Compound, Space group, Theory, Remark, net magnetization [μB/atom]
Ti5CoIn2N2, I4/mmm, PBEsol, not the ground state, 0.11